DFT results

Cu$_{6}$InBi (Pmm2, orthorhombic) (biaxial ε$_{∥}$ = +2.4%, (001) plane) was studied in DFT-PBE, where its cell length a equals 4.365 Å, its lattice constant b equals 5.813 Å, its lattice parameter c equals 4.974 Å, its crystal density equals 9.275 g cm⁻³, its average nearest-neighbour interatomic distance equals 2.629 Å and its shortest center-to-vertex distance in the In coordination polyhedron equals 2.789 Å.
Na$_{2}$CoMnF$_{7}$ (Imma, orthorhombic) was studied in PBE+U, where its cell length a equals 7.664 Å, its lattice constant b equals 10.32 Å and its lattice parameter c equals 7.433 Å.